Computed values

r2SCAN+rVV10 predicts that BaZr2Se4 [Cmcm] has a plasma energy ħω_p of 1.60 eV, a root-mean-square Fermi velocity of 2.60 ×10⁵ m/s, a product of electrical resistivity ρ and carrier mean free path λ of 56.5 ×10⁻¹⁶ Ω m², a plasma frequency along the direction where it is lowest of 0.94 eV, a maximum plasma energy ħω_p of 2.12 eV and a best-axis ρλ of 36.5 ×10⁻¹⁶ Ω m².
r2SCAN + SOC gives LaSe₂ [P4bm, No. 100] a spin-splitting energy ΔE (VB) of 6 meV and a conduction-band spin splitting Δc of 0.00 meV.
r2SCAN meta-GGA predicts that Rh₂PdAl₃ [P4/mmm, No. 123] has a colour parameter L* of 75, an a* value of 1, a CIE 1976 b* coordinate of 12 and a chroma C* of 12.
r2SCAN meta-GGA predicts that TiCuGe2 [P4/nmm] has a reflectance at 450 nm of 52 %, a reflectance at 550 nm of 58 %, a reflectance at 633 nm of 55 % and a reflectance at 650 nm of 55 %.
r2SCAN+rVV10 predicts that PtBi5 [Cm] has a reflectance at 450 nm of 67 %, a reflectance at 550 nm of 69 %, a reflectance at 633 nm of 69 % and a reflectance at 650 nm of 68 %.
r2SCAN meta-GGA gives V₁₂PtGe₃ [Pmmm, No. 47] a volume of 13.4 Å³ per atom.
r2SCAN meta-GGA gives La₂Pd₄GeAs₃ [P4̄m2, No. 115] a mean Bader atomic volume of lanthanum of 21.7 Å³, a mean Bader atomic volume of palladium of 19.0 Å³, a mean Bader atomic volume of germanium of 17.4 Å³ and a mean Bader atomic volume of arsenic of 19.7 Å³.
r2SCAN+U gives quadruple perovskite CaCu3Fe4O12 [Im-3] a minimum copper–oxygen bond distance d_min of 1.85 Å, a minimum iron–oxygen bond distance d_min of 1.99 Å and a minimum calcium–oxygen bond distance d_min of 2.61 Å.